Calculated properties

γ-InSe in space group R3m with As on 2% of its Se sites, N(As) = 3.4×10²⁰ cm⁻³ (bulk layered crystal, periodic array of neutral dopants, site beside 3 In (in its layer's lower half, along z), at the undoped r2SCAN+rVV10 lattice, a competing form, moved to the site beside 3 In (in its layer's upper half, along z), site symmetry 3m) was studied in r²SCAN+rVV10 (remark: not checked against measurements), where its energy relative to the preferred form with site symmetry 3m equals 0.00 eV, its mean nearest-neighbor distance of As equals 2.595 Å and its displacement of As from the lattice site equals 0.16 Å.